diamond (carbon)
functional: GW (G0W0@PBE)
computed VBM–CBM gap: 5.46 eV
lab value: band gap = 5.47 eV (diamond, 300 K)

L21 NbRu2Al
functional: RPBE
computed VBM–CBM gap: 0.00 eV

tetragonal germanium oxide
functional: DFT (r2SCAN)
computed VBM–CBM gap: 1.77 eV
lab value: band gap = 4.68 eV (rutile)

tetragonal hafnium germanate [No. 115], on the lattice of HfSnO4
functional: HSE06@PBE
computed VBM–CBM gap: 1.45 eV

Bi2SbTe3 [P3m1]
functional: hybrid DFT (HSE06)
remark: doubtful: the gap is so narrow that the bands may be crossed or inverted
computed VBM–CBM gap: 0.06 eV

tetragonal ordered In0.25Ga0.25Al0.5N [No. 82]
functional: PBE0@PBE
computed VBM–CBM gap: 3.74 eV

Zr2S3Se, sheet
functional: hybrid DFT (HSE06)
computed VBM–CBM gap: 1.48 eV

Ag5Hg [P3m1]
functional: DFT (r2SCAN)
computed VBM–CBM gap: 0.00 eV

monoclinic Ge11Si [No. 8]
functional: DFT (r2SCAN)
computed VBM–CBM gap: 0.48 eV

Pb2ZrSnO6 [Amm2], +1% biaxial strain in the (001) plane
functional: HSE06@PBE
computed VBM–CBM gap: 3.37 eV

calcite-type vanadium(III) borate, +2.4% biaxial strain in the (0001) plane
functional: DFT (PBE)
computed VBM–CBM gap: 0.00 eV

TiVO4 [P21/c], -1.5% biaxial strain in the (001) plane, other dimensions held
functional: DFT (PBEsol)
computed VBM–CBM gap: 0.00 eV